Relaxed structures from a DFT study of B on Al's site at the Al core of the perfect 60° dislocation in AlAs (F-43m)

They can include metastable forms and reference structures, such as a clean host or a free molecule. Learned potentials proposed many of the starting structures, and made any amorphous part.

The defect in the dipole's cell (Al287As288B), relaxed in r2SCAN:
576
Lattice="18.933 -19.7561 -0.9002 22.6942 19.7561 0.4501 0 0 16.0645" pbc="T T T"
As 24.826 -0.428 -0.277
As 23.028 -3.703 -0.02
Al 18.328 -2.878 -0.029
Al 25.336 -2.86 -0.019
As 20.887 -6.991 0.147
Al 23.195 -6.168 0.118
As 16.088 -3.757 0.068
As 30.363 -3.42 0.141
As 20.654 -16.875 0.215
Al 23.031 -16.042 0.21
As 23.202 -13.571 0.232
Al 25.563 -12.775 0.24
As 25.621 -10.28 0.212
Al 20.942 -9.455 0.213
Al 27.964 -9.441 0.245
As 27.976 -6.916 0.174
Al 16.258 -6.204 0.219
Al 30.313 -5.989 0.235
Al 16.132 -16.053 0.272
As 16.292 -13.598 0.333
Al 18.595 -12.749 0.266
As 18.636 -10.291 0.266
Al 14.044 -9.522 0.392
As 13.999 -7.088 0.398
Al 11.625 -3.016 0.427
Al 32.905 -2.759 0.444
As 11.118 -0.635 0.354
As 11.75 -10.363 0.519
Al 9.463 -6.383 0.628
As 40.475 -0.438 0.617
As 7.146 -7.075 0.737
As 33.605 -0.371 0.714
Al 35.986 0.43 0.65
As 9.452 -3.999 0.757
As 36.524 2.85 0.791
Al 5.167 -2.849 0.892
Al 34.444 6.969 0.909
As 30.166 3.234 1.042
B 32.143 3.956 0.99
As 32.167 6.062 1.004
As 5.741 -0.433 1.087
Al 8.182 0.335 1.083
Al 1.217 0.444 1.058
As 8.85 2.755 1.133
Al 29.852 10.268 1.112
Al 11.357 3.46 1.246
As 11.331 6.01 1.227
Al 27.585 7.08 1.175
As 13.674 9.458 1.237
As 27.545 9.501 1.203
As 25.331 6.189 1.295
Al 13.662 6.935 1.293
As 20.683 9.449 1.328
Al 16.021 10.281 1.306
Al 22.991 10.291 1.3
As 23.048 12.749 1.333
As 16.088 12.771 1.311
Al 25.356 13.607 1.291
As 16.252 2.843 1.421
Al 18.562 3.688 1.45
Al 25.474 3.745 1.357
As 18.412 6.155 1.364
Al 20.723 6.986 1.355
Al 18.451 13.569 1.352
As 18.657 16.034 1.415
As 25.536 16.061 1.376
Al 21.035 16.883 1.421
As 14.415 -0.529 1.523
As 23.231 2.862 1.455
Al 16.658 0.39 1.625
As 21.363 -0.436 1.709
As 28.298 -0.32 1.702
Al 23.627 0.425 1.694
Al 30.301 0.967 1.906
As 19.521 -3.713 2.001
As 26.636 -3.632 2.031
Al 21.8 -2.875 1.959
As 24.411 -6.968 2.14
Al 19.706 -6.168 2.146
Al 14.916 -2.918 2.056
Al 28.982 -2.733 2.078
Al 19.54 -16.037 2.233
Al 22.054 -12.742 2.241
As 22.111 -10.272 2.223
Al 24.441 -9.451 2.211
As 17.424 -7.012 2.227
Al 26.739 -6.121 2.16
As 17.205 -16.903 2.272
As 19.724 -13.576 2.268
As 29.125 -10.323 2.27
Al 17.49 -9.461 2.277
As 31.484 -6.884 2.27
Al 15.195 -12.739 2.351
As 15.203 -10.304 2.384
Al 12.863 -6.275 2.421
Al 33.865 -6.13 2.415
As 12.74 -3.856 2.415
Al 10.63 -9.55 2.544
As 34.034 -3.646 2.466
Al 36.474 -2.867 2.527
As 10.604 -7.147 2.609
Al 39.402 0.42 2.635
As 37.03 -0.444 2.653
Al 32.668 0.752 2.709
As 33.111 3.18 2.698
Al 6.057 -6.225 2.766
Al 8.447 -3.11 2.802
Al 35.455 3.8 2.769
As 6.135 -3.791 2.877
As 35.597 6.216 2.895
Al 31.054 7.037 2.998
As 9.012 -0.736 3.107
As 2.292 -0.411 3.062
Al 4.673 0.437 3.092
As 5.235 2.869 3.116
Al 7.672 3.625 3.138
Al 28.841 3.911 3.066
As 31.011 9.457 3.076
As 7.786 6.12 3.155
As 28.743 6.313 3.163
Al 10.16 6.903 3.217
Al 12.509 10.336 3.227
Al 26.415 10.314 3.226
As 12.663 2.73 3.285
As 26.658 2.919 3.344
As 14.885 6.131 3.322
Al 24.177 7.011 3.308
As 17.193 9.451 3.323
As 24.129 9.461 3.3
Al 19.525 10.272 3.338
As 26.444 12.751 3.283
Al 13.131 0.263 3.432
Al 14.991 3.643 3.392
Al 22.056 3.706 3.449
As 21.894 6.162 3.366
Al 17.216 6.971 3.361
As 19.594 12.74 3.358
Al 21.925 13.58 3.351
As 22.131 16.039 3.42
Al 24.471 16.914 3.399
As 19.774 2.863 3.48
As 17.887 -0.439 3.677
As 24.839 -0.423 3.736
Al 20.156 0.415 3.679
Al 27.065 0.508 3.673
As 23.03 -3.701 3.995
Al 18.332 -2.872 3.986
Al 25.339 -2.858 3.997
Al 23.196 -6.167 4.133
As 16.092 -3.746 4.084
As 20.653 -16.876 4.234
Al 23.03 -16.042 4.228
As 23.202 -13.571 4.248
As 25.622 -10.279 4.228
Al 20.94 -9.455 4.228
As 20.887 -6.99 4.161
As 27.977 -6.914 4.189
Al 16.268 -6.19 4.235
Al 30.313 -5.983 4.248
As 30.361 -3.411 4.156
Al 16.087 -16.052 4.273
As 16.283 -13.599 4.347
Al 18.589 -12.751 4.282
Al 25.563 -12.775 4.256
As 18.633 -10.291 4.28
Al 27.965 -9.439 4.26
Al 14.07 -9.49 4.408
As 14.011 -7.063 4.414
Al 11.626 -3.017 4.441
As 11.118 -0.637 4.368
As 11.784 -10.306 4.534
Al 32.894 -2.723 4.451
Al 9.465 -6.386 4.641
As 40.474 -0.438 4.637
As 7.15 -7.088 4.742
As 33.558 -0.304 4.703
Al 35.96 0.443 4.662
As 9.453 -4.001 4.771
As 36.45 2.868 4.773
Al 5.167 -2.849 4.909
Al 32.189 3.949 4.89
Al 34.49 7.039 4.921
As 32.173 6.343 5.02
As 5.74 -0.433 5.104
Al 8.181 0.335 5.099
Al 1.216 0.444 5.077
As 29.934 3.111 5.072
Al 29.859 10.251 5.11
As 8.85 2.755 5.15
As 11.331 6.011 5.243
Al 27.587 7.079 5.19
As 27.549 9.499 5.215
Al 11.357 3.461 5.262
As 25.333 6.187 5.309
Al 13.663 6.936 5.31
As 13.674 9.459 5.254
As 20.684 9.45 5.346
Al 16.021 10.282 5.324
Al 22.992 10.291 5.317
As 16.089 12.772 5.329
Al 25.356 13.607 5.307
As 16.253 2.845 5.438
Al 25.486 3.744 5.357
As 18.413 6.157 5.381
Al 20.723 6.987 5.372
As 23.049 12.75 5.35
Al 18.451 13.571 5.37
As 18.656 16.036 5.433
As 25.536 16.061 5.393
Al 21.034 16.884 5.438
As 14.416 -0.525 5.539
As 23.239 2.863 5.463
Al 18.563 3.689 5.466
Al 16.66 0.393 5.641
As 21.366 -0.435 5.723
As 28.268 -0.364 5.73
Al 23.63 0.425 5.705
As 19.523 -3.711 6.016
As 26.625 -3.652 6.048
Al 21.802 -2.874 5.974
Al 30.256 0.919 6.015
Al 14.918 -2.913 6.072
Al 28.967 -2.759 6.099
Al 19.522 -16.038 6.242
As 22.106 -10.275 6.238
Al 24.437 -9.457 6.227
As 17.427 -7.011 6.243
As 24.405 -6.977 6.156
Al 19.708 -6.168 6.162
Al 26.732 -6.134 6.176
As 17.178 -16.898 6.275
As 19.719 -13.577 6.283
Al 22.049 -12.745 6.256
As 29.125 -10.322 6.285
Al 17.493 -9.461 6.294
As 31.483 -6.879 6.285
Al 15.191 -12.741 6.37
As 15.207 -10.303 6.402
Al 12.866 -6.266 6.439
Al 33.862 -6.115 6.425
As 12.741 -3.848 6.433
As 34.026 -3.624 6.473
Al 36.469 -2.857 6.542
Al 10.635 -9.537 6.563
As 10.607 -7.135 6.627
Al 39.39 0.424 6.649
As 37.014 -0.431 6.664
Al 6.061 -6.232 6.776
Al 8.45 -3.112 6.817
Al 32.652 0.715 6.78
Al 35.501 3.787 6.832
As 6.138 -3.795 6.888
As 33.207 3.083 6.915
As 35.591 6.212 6.912
As 9.014 -0.737 7.121
As 2.29 -0.411 7.081
Al 4.673 0.434 7.111
As 5.232 2.867 7.135
Al 28.786 3.905 7.109
Al 31.036 7.102 7.051
As 31.002 9.508 7.113
Al 7.67 3.625 7.156
As 7.785 6.12 7.171
As 28.744 6.312 7.18
Al 10.16 6.903 7.233
Al 12.509 10.339 7.243
Al 26.42 10.312 7.241
As 12.665 2.732 7.301
As 14.886 6.133 7.338
Al 24.18 7.008 7.324
As 17.194 9.454 7.34
As 24.133 9.459 7.314
As 26.447 12.749 7.297
Al 13.131 0.266 7.447
As 26.617 2.907 7.378
Al 14.994 3.644 7.409
As 21.896 6.161 7.382
Al 17.217 6.973 7.378
Al 19.526 10.274 7.355
As 19.594 12.742 7.376
Al 21.926 13.581 7.369
As 22.13 16.041 7.438
Al 24.47 16.914 7.415
As 19.778 2.862 7.494
Al 22.061 3.704 7.462
As 17.888 -0.438 7.693
Al 20.158 0.415 7.694
Al 27.049 0.494 7.694
As 24.825 -0.433 7.755
As 23.026 -3.706 8.012
Al 18.333 -2.872 8.002
Al 25.334 -2.866 8.014
Al 23.194 -6.171 8.15
As 16.093 -3.745 8.1
As 20.634 -16.873 8.248
Al 23.019 -16.043 8.242
As 25.619 -10.282 8.244
Al 20.941 -9.456 8.245
As 20.885 -6.992 8.178
As 27.974 -6.92 8.206
As 30.357 -3.421 8.177
Al 16.113 -16.052 8.31
As 23.198 -13.573 8.264
Al 18.589 -12.75 8.299
Al 25.56 -12.777 8.272
As 18.635 -10.291 8.298
Al 27.963 -9.443 8.277
Al 16.27 -6.189 8.251
Al 30.31 -5.989 8.267
As 16.285 -13.598 8.365
Al 14.072 -9.488 8.424
As 14.012 -7.061 8.43
As 11.118 -0.631 8.387
Al 11.625 -3.011 8.46
Al 32.895 -2.744 8.484
As 11.785 -10.304 8.551
Al 9.465 -6.38 8.661
As 40.462 -0.431 8.653
Al 35.96 0.441 8.688
As 7.146 -7.068 8.768
As 9.453 -3.996 8.79
As 33.566 -0.344 8.754
As 36.497 2.86 8.828
Al 5.172 -2.857 8.924
Al 34.492 7.042 8.94
Al 32.187 3.948 8.992
As 32.174 6.345 9.04
As 5.746 -0.439 9.119
Al 8.187 0.333 9.115
Al 1.208 0.445 9.092
As 29.929 3.112 9.091
Al 29.85 10.277 9.144
As 8.852 2.754 9.165
Al 27.587 7.077 9.207
As 27.548 9.499 9.235
Al 11.358 3.461 9.278
As 11.331 6.012 9.259
As 25.332 6.186 9.328
Al 13.663 6.937 9.325
As 13.674 9.461 9.269
Al 16.019 10.291 9.338
Al 22.996 10.288 9.332
As 16.084 12.785 9.343
Al 25.36 13.606 9.322
Al 25.467 3.741 9.388
As 18.415 6.156 9.396
Al 20.726 6.984 9.388
As 20.687 9.448 9.361
As 23.052 12.747 9.365
Al 18.448 13.578 9.385
As 18.65 16.044 9.449
As 25.54 16.059 9.407
As 16.258 2.846 9.454
As 23.225 2.859 9.487
Al 18.57 3.688 9.484
Al 21.029 16.889 9.454
As 14.416 -0.525 9.555
As 21.361 -0.438 9.741
As 28.266 -0.368 9.746
Al 16.66 0.392 9.657
Al 23.624 0.421 9.725
As 19.52 -3.714 10.033
Al 21.8 -2.878 9.991
Al 30.253 0.918 10.033
As 26.622 -3.655 10.065
Al 14.918 -2.914 10.089
Al 28.965 -2.763 10.117
Al 24.436 -9.459 10.244
As 24.403 -6.979 10.173
Al 19.707 -6.17 10.179
Al 26.73 -6.137 10.193
As 17.176 -16.898 10.319
Al 19.521 -16.038 10.27
As 19.718 -13.578 10.301
Al 22.049 -12.746 10.273
As 22.106 -10.276 10.256
As 29.124 -10.323 10.301
Al 17.493 -9.462 10.311
As 17.426 -7.013 10.259
As 31.483 -6.883 10.302
Al 15.189 -12.742 10.388
As 15.206 -10.304 10.418
As 12.741 -3.848 10.449
Al 12.866 -6.267 10.455
Al 33.862 -6.117 10.451
As 34.023 -3.627 10.511
Al 10.635 -9.538 10.58
As 10.607 -7.136 10.644
Al 36.465 -2.857 10.564
As 37.003 -0.43 10.696
Al 39.384 0.424 10.673
Al 6.062 -6.234 10.807
Al 8.448 -3.112 10.836
Al 32.646 0.717 10.808
As 6.137 -3.797 10.912
Al 35.497 3.785 10.862
As 35.59 6.211 10.93
As 33.203 3.084 11.014
As 9.014 -0.738 11.14
As 2.293 -0.412 11.091
Al 4.676 0.434 11.121
As 5.233 2.867 11.144
Al 28.787 3.902 11.131
Al 31.035 7.102 11.069
As 31.002 9.508 11.134
Al 7.671 3.624 11.168
As 7.785 6.119 11.186
As 28.744 6.31 11.197
Al 10.16 6.902 11.249
As 12.665 2.731 11.317
Al 24.18 7.007 11.343
As 24.133 9.458 11.333
Al 12.509 10.337 11.26
Al 26.418 10.314 11.259
As 26.446 12.75 11.316
As 26.619 2.906 11.4
Al 14.993 3.643 11.424
As 14.885 6.132 11.353
As 21.896 6.16 11.4
Al 17.216 6.972 11.391
As 17.194 9.453 11.351
Al 19.526 10.273 11.368
As 19.594 12.741 11.387
Al 21.926 13.581 11.381
As 22.132 16.04 11.449
Al 24.472 16.913 11.428
Al 13.131 0.264 11.464
As 19.782 2.862 11.517
Al 22.067 3.704 11.491
As 17.886 -0.439 11.71
Al 20.156 0.414 11.711
Al 27.05 0.492 11.71
As 24.825 -0.435 11.772
As 23.024 -3.707 12.029
Al 18.332 -2.873 12.019
Al 25.332 -2.868 12.03
As 16.092 -3.747 12.116
As 20.884 -6.994 12.195
As 27.974 -6.92 12.223
Al 23.192 -6.172 12.166
As 30.357 -3.421 12.194
As 20.654 -16.877 12.261
Al 16.083 -16.054 12.347
Al 23.031 -16.043 12.255
As 23.202 -13.572 12.279
Al 18.587 -12.753 12.317
Al 25.563 -12.777 12.288
As 18.631 -10.294 12.316
As 25.621 -10.282 12.261
Al 20.938 -9.458 12.262
Al 27.964 -9.443 12.293
Al 16.268 -6.191 12.268
Al 30.311 -5.99 12.284
As 16.281 -13.601 12.384
Al 14.07 -9.491 12.44
As 14.011 -7.064 12.447
As 11.119 -0.635 12.404
Al 11.625 -3.015 12.476
Al 32.888 -2.725 12.518
As 11.784 -10.307 12.568
Al 9.464 -6.386 12.679
As 40.476 -0.439 12.662
Al 35.939 0.447 12.718
As 7.15 -7.09 12.794
As 9.452 -4.001 12.807
As 33.529 -0.301 12.817
Al 5.168 -2.85 12.941
As 36.445 2.869 12.887
Al 34.489 7.038 12.96
As 5.742 -0.434 13.135
Al 8.183 0.335 13.132
Al 1.218 0.443 13.104
As 29.931 3.102 13.112
Al 32.183 3.952 13.098
As 32.17 6.347 13.059
As 8.85 2.755 13.18
Al 27.583 7.084 13.218
Al 29.861 10.249 13.18
Al 11.357 3.46 13.294
As 11.33 6.011 13.275
As 25.334 6.184 13.347
Al 13.662 6.935 13.341
As 13.674 9.458 13.285
As 27.547 9.503 13.252
Al 22.992 10.29 13.347
Al 25.356 13.607 13.339
Al 25.502 3.741 13.427
As 18.413 6.156 13.411
Al 20.723 6.986 13.403
As 20.684 9.449 13.375
Al 16.021 10.281 13.353
As 23.049 12.749 13.38
As 16.09 12.77 13.357
Al 18.452 13.57 13.399
As 25.537 16.06 13.423
As 16.253 2.843 13.47
As 23.251 2.864 13.515
Al 18.563 3.688 13.499
As 18.658 16.035 13.46
Al 21.035 16.883 13.467
As 14.415 -0.529 13.572
Al 16.659 0.39 13.674
Al 23.625 0.423 13.741
As 21.362 -0.436 13.757
As 28.266 -0.372 13.761
As 19.521 -3.714 14.049
Al 21.8 -2.876 14.008
As 26.621 -3.655 14.081
Al 14.916 -2.918 14.105
Al 28.964 -2.766 14.132
Al 30.24 0.921 14.091
As 24.404 -6.978 14.189
Al 19.706 -6.17 14.196
Al 26.73 -6.137 14.209
As 17.208 -16.906 14.316
Al 19.542 -16.038 14.276
As 19.723 -13.578 14.315
Al 22.053 -12.745 14.288
As 22.108 -10.275 14.271
As 29.124 -10.323 14.318
Al 17.489 -9.464 14.329
Al 24.437 -9.457 14.26
As 17.424 -7.015 14.276
As 31.484 -6.885 14.318
Al 15.191 -12.744 14.406
As 15.202 -10.307 14.436
Al 12.863 -6.274 14.473
Al 33.866 -6.132 14.459
As 12.739 -3.855 14.466
As 34.038 -3.649 14.509
Al 10.631 -9.549 14.599
Al 36.477 -2.866 14.575
As 10.604 -7.146 14.662
As 37.031 -0.444 14.691
Al 39.402 0.418 14.679
Al 6.057 -6.227 14.816
As 6.135 -3.791 14.925
Al 8.447 -3.111 14.852
Al 32.628 0.784 14.903
Al 35.425 3.794 14.931
As 35.591 6.211 14.949
As 2.293 -0.412 15.109
Al 4.675 0.437 15.139
Al 31.054 7.037 15.122
As 9.012 -0.737 15.156
As 5.235 2.869 15.163
As 33.084 3.192 15.243
Al 7.672 3.625 15.186
Al 28.853 3.924 15.173
As 7.786 6.12 15.203
As 28.737 6.325 15.207
As 31.014 9.457 15.173
As 12.663 2.73 15.333
Al 10.16 6.902 15.265
As 24.128 9.461 15.347
Al 12.509 10.336 15.276
Al 26.415 10.313 15.276
As 26.444 12.751 15.332
As 26.68 2.916 15.446
Al 14.991 3.642 15.44
As 14.885 6.131 15.37
As 21.894 6.16 15.414
Al 17.216 6.97 15.408
Al 24.177 7.011 15.357
As 17.193 9.45 15.369
Al 19.525 10.272 15.385
As 19.594 12.739 15.404
Al 21.925 13.58 15.398
Al 24.471 16.914 15.446
Al 13.131 0.263 15.48
As 19.775 2.86 15.529
Al 22.057 3.704 15.5
As 22.132 16.039 15.467
As 17.885 -0.444 15.726
Al 20.154 0.412 15.728
Al 27.052 0.494 15.725
